First-principles data

crystal, symmetry, system, functional, remark, result, experiment
OH-terminated amorphous HfO2 (6.7 OH nm⁻²), -, "reaction O-H* + HfCp2Cl2 → O-Hf(C5H5)2Cl* + HCl (HfCp2Cl2 = dichlorobis(cyclopentadienyl)hafnium) at a full inhibitor layer of butanethiol (bound by BuSH + OH* → C4H9S* + H2O; 3.3 per nm²), 1.19 nm² cell, gas at 10 Pa", transition-state theory on rev-vdW-DF2//r2SCAN+rVV10, "not checked against measurements; a surface atom is drawn up, over an unknown barrier; from a constrained structure, not a true saddle; one patch of a glass that a learned potential made; the products lie above the transition state; the top may be a constrained point on the way into the layer; with estimated vibrations", "log10 of the site-normalised net rate (s⁻¹) at 150 °C, parallel reactions not considered -15.0; log10 of the site-normalised net rate (s⁻¹) at 250 °C, parallel reactions not considered -12.6; log10 of the site-normalised net rate (s⁻¹) at 350 °C, parallel reactions not considered -11.0", -
gaseous Ga(OMe)2, -, name: dimethoxogallium, ωB97M-V//ωB97X-D3(BJ), -, Ga-centred 4s character of the orbital holding the additional electron in the structurally relaxed anion 44 %; O-centred 2p character of the orbital holding the additional electron in the structurally relaxed anion 23 %; Ga-centred 4p character of the orbital holding the additional electron in the structurally relaxed anion 22 %; fraction of the excess-electron orbital not spanned by the occupied free-atom shells at the anion equilibrium geometry 4 %; r_rms of the extra electron's orbital in the relaxed anion 1.9 angstrom, -
pristine α-Al2O3(0001), -, "ordered monolayer of the amine C12H27N (R-NH2 → RNH2*, R = dodecyl), 5.11 molecules per nm², 1 per cell", rev-vdW-DF2, not checked against measurements, energy of reaction per attached molecule starting from the unfunctionalised substrate and the gas (negative if downhill) -2.33 eV; area-normalized reaction energy with respect to the uncoated substrate and the vapor (negative values favorable) -11.9 eV/nm², -
Ru2B3, P63/mmc, -, DFT (r2SCAN), -, a-axis lattice constant 2.909 angstrom; cell length c 12.762 angstrom, "a = 2.905, c = 12.81 Å (hexagonal)"
electron-impact ion-pair formation from gas-phase GeH2FCl giving GeH2F⁺ and Cl⁻, -, -, B2GP-PLYP-D3(BJ)//ωB97X-D3(BJ), not checked against measurements, thermochemical threshold at 0 K 8.87 eV, -
SiH2SiH2 adsorbed at the (011) face of PtSi with Si termination (axis convention b < a < c), -, -, RPBE//rev-vdW-DF2, the same calculation in rev-vdW-DF2 missed its lab check, formation energy relative to SiH4(g) and H2(g) -1.02 eV, -
"dissociative electron ionisation of an isolated ZnFBr molecule into ZnF⁺, atomic bromine and 2 outgoing electrons", -, -, r2SCAN-D4//ωB97X-D3(BJ), not checked against measurements, thermochemical threshold at 0 K 13.51 eV, -
formation of NH* and adsorbed atomic carbon from CNH* on silicon-terminated IrSi(011) in the b < a < c cell setting, -, -, optB88-vdW//rev-vdW-DF2, the same calculation in rev-vdW-DF2 missed its lab check, forward activation barrier from the adsorbed reactant 2.28 eV, -
Al8Cu4Lu, I4/mmm, r2SCAN structure, LAK, -, average Fermi velocity 7.06 ×10⁵ m/s, -
Ta-O bond breaking by HF(aq) plus H3O⁺(aq) in Ta2O5 modeled as a TaO(OH)2-OTaO(OH)2 cluster, -, "3 further explicit waters, etchant at 1 mol/L, its parts already together, a path on which the metal first binds the new group", LC-ωPBE-D3(BJ)/SMD//B3LYP-D4, "this method missed its lab check; the change with temperature is unreliable; the metal has fewer neighbors than in many solids, so may react far more easily than its film; the metal may hold too few waters; ωB97M-V's barriers on metals are below measured ones; forms with a further bridge, which can be much lower, were left out", "log₁₀(k_TST/s⁻¹) per bond (80 °C, [preassociated etchant] = 1 M) 2.0", -
bare AlN (10-10) substrate, -, "C atom (in C2H6Al; bonded to 3 H and Al) of reacted AlMe3 (split into C2H6Al (on Al and N) and CH3 (on Al)), coverage 1.08 per nm²", HSE06 ΔSCF on r2SCAN+rVV10 geometries, not checked against measurements; other products may be lower, C 1s XPS chemical shift vs. gas-phase Al(CH3)3 (its C bonded to 3 H and Al) -0.80 eV, -
rutile SnO2, P42/mnm, "N on O's site, charge -1, no free-carrier scattering, 1e20 defects/cm³, averaged over directions", HSE06 (partly with r2SCAN force constants) + T-matrix and Boltzmann transport, the same calculation in r2SCAN missed its lab check on dopants that give free carriers; the defect's scattering is probably a little low, LTC at 300 K with the defect modelled solely by changes in interatomic force constants 45.0 W/m·K, -
a-In-Ga-O (cation ratio In:Ga = 1:2), -, "O atom (bonded to 3 Ga; 3.17 Å from the defect) at an O vacancy holding one H (charge -1; as H on metal; the missing O was bonded to 1 In and 3 Ga; nearest metals In at 2.0 Å, Ga at 2.1 Å, Ga at 2.2 Å, Ga at 2.4 Å and Ga at 3.2 Å)", LAK on r2SCAN geometries, "such values missed their lab check; a learned potential made the glass; metals trap two of the electrons, and in HSE06 such forms are almost never as stable as charge +1", ¹⁷O NMR quadrupolar coupling parameter C_Q 4.06 MHz, -
Si0.5Ge0.5(100) 2×1 with a single H bonded to each dimer atom, -, "etch step (*Ge)GeF3 + HF(g) → *GeH + GeF4(g) (HF breaking the last Ge-Ge back bond; once the site has reacted with 2 HF), 1.22 nm² cell", transition-state theory on RPBE//r2SCAN+rVV10, r2SCAN+rVV10 missed its lab check on barriers; a lower path may exist; one random arrangement of the alloy, "log10 of the rate in s⁻¹ at which a free site reacts over the barrier with the gas at 1 Torr, 25 °C -31.6; log10 of the rate in s⁻¹ at which a free site reacts over the barrier with the gas at 1 Torr, 250 °C -16.9; log10 of the rate in s⁻¹ at which a free site reacts over the barrier with the gas at 1 Torr, 600 °C -9.0", -
scission of surface-bound CH3C(C)O into surface-bound CH3CO and a carbon adatom on Ni(111), -, -, RPBE//rev-vdW-DF2, -, forward activation barrier from the adsorbed reactant 1.31 eV, -
scission of surface-bound CH2C(O)CHNCHO into surface-bound OCHNCHCO and CH2 on Cu(111), -, -, r2SCAN+rVV10//rev-vdW-DF2, the same calculation in rev-vdW-DF2 missed its lab check; the top lies below the separated reactants or products, forward activation barrier from the adsorbed reactant 1.39 eV, -
Ta at the (21-31) twin interface of hcp Ru, -, "most stable site, one solute atom per 0.93 nm²", DFT (r2SCAN), -, d_min(Ta-Ru) at the Ta solute 2.53 angstrom; Bader partial charge of the Ta impurity atom 1.42 e; local magnetic moment of the Ta solute from Hirshfeld analysis 0.00 μB; volume of the Voronoi polyhedron around the Ta solute 16.4 Å³, -
gaseous InH2(OH), -, name: dihydrido(hydroxo)indium, ωB97M-V//ωB97X-D3(BJ), -, In-centred 5p character of the orbital holding the additional electron in the structurally relaxed anion 57 %; In-centred 5s character of the orbital holding the additional electron in the structurally relaxed anion 19 %; H-centred 1s character of the orbital holding the additional electron in the structurally relaxed anion 11 %; O-centred 2p character of the orbital holding the additional electron in the structurally relaxed anion 7 %; fraction of the excess-electron orbital not spanned by the occupied free-atom shells at the anion equilibrium geometry 6 %; r_rms of the extra electron's orbital in the relaxed anion 2.1 angstrom, -
unpassivated clean GaN(10-10) surface, -, "reaction NH3(g) → NH2* + H* (dissociative adsorption; NH2 goes to the Al atom and H to the N atom) at two bonded surface atoms (bare Al and bare N), 1.32 nm² cell", RPBE//r2SCAN+rVV10, not checked against measurements, "adsorption energy prior to reaction, negative for binding -1.41 eV", -
tungsten (W), Im-3m, "under a constant hydrostatic tension of 2 GPa, in tension along [111], other stresses relaxed, stress and strain counted from the hydrostatic state", DFT (r2SCAN), not checked against measurements, tensile σ_ideal (first true-stress peak) 41.7 GPa; engineering strain at the peak of the tensile stress–strain curve 25 %, -
β-Ga2O3(-201) capped with amorphous Al2O3, -, O atom (bonded to 3 Al at 1.77 to 1.93 Å; 3.1 Å from the defect's centre; 3.2 Å into the amorphous Al2O3 from the interface) at an O vacancy with added F (charge +1; 0.9 Å into the amorphous Al2O3 from the interface) in a stack, PBEsol ΔSCF on HSE06 geometries, atoms' shifts narrowly missed their lab check; one small model of the interface; the glass has partly ordered, "O 1s core-level shift relative to the same atom in the defect-free structure 0.61 eV; initial-state O 1s binding energy shift relative to the same atom in the defect-free structure 0.61 eV; screening part of the defect-induced O 1s core-level shift (same atom, with vs. without the defect) 0.00 eV", -
non-crystalline InGaZnO4, -, "Ga atom (neighbours O at 1.81, 1.82, 1.86 and 1.90 Å; nearest metal Zn at 3.09 Å; 2.46 Å from the defect) at interstitial H (charge +1; as a hydroxyl; nearest metals Ga at 2.5 Å, Ga at 2.6 Å, In at 2.6 Å, Ga at 2.9 Å and Zn at 3.1 Å)", LAK on r2SCAN geometries, such values missed their lab check; a learned potential made the glass, ⁷¹Ga C_Q -18.0 MHz; electric field gradient asymmetry parameter 0.33, -
gas-phase reaction Te(NHtBu)2 → Te(NH2)(NHtBu) + Me2C=CH2, -, -, CCSD(T)//PBE0-D3(BJ), not checked against measurements, reaction enthalpy ΔH_r at T = 298 K 72.8 kJ mol⁻¹, -
hcp cesium, -, r2SCAN structure, HSE06 + Boltzmann transport with a constant mean free path, the same calculation in r2SCAN missed its lab check, "normal Hall coefficient at 295 K (low field along a, negative for n-type conduction) -7.10 ×10⁻¹⁰ m³/C; low-field ordinary Hall coeff. (295 K, B ∥ c, n-type negative) -5.81 ×10⁻¹⁰ m³/C; ordinary Hall coefficient R_0 in the weak-field limit at 295 K, averaged over directions (negative for electron-like carriers) -6.67 ×10⁻¹⁰ m³/C", -